At the r2SCAN ΔSCF on HSE06 geometries level, a Si atom (bonded to 4 Si at 2.32 to 2.34 Å; 2.8 Å from the defect's centre; 7.7 Å into the Si from the interface) at interstitial H (charge +1; 8.1 Å into the Si from the interface) in a stack of SiO2 on Si(001) under 1.5% biaxial compression (remark: atoms' shifts narrowly missed their lab check; one small model of the interface; the frozen core made Si's shifts 12% too large in test molecules) shows a ΔBE(Si 2p) vs. the interior mean of defect-free Si of 0.34 eV.